compound	space group	functional	computed band gap [eV]
Al2LuLaO6	I-42m	HSE06@PBE	5.58